DFT results

Q: What does DFT (PBEsol) give for diffusion of the Si vacancy along the metastable form of the coincidence interface of C54 TiSi2(001) with N-terminated wurtzite AlN(000-1) (matched at 4:9 surface cells, rotated by 0.1°, AlN strained by 2.5% and 1.9%, with a the shortest axis and c the longest) (remark: the same calculation in r2SCAN missed its lab check; an idealized interface; the clean interface may be only metastable)?
A: The segregation energy from the same defect in bulk TiSi2 (negative if bound) is -2.52 eV.